orthorhombic Ta3NbC4 (No. 65), neutral Nb_Ta (site 1 of 2), 32-atom cell, chemical potentials of the pure elements by DFT (r2SCAN) => formation enthalpy 0.07 eV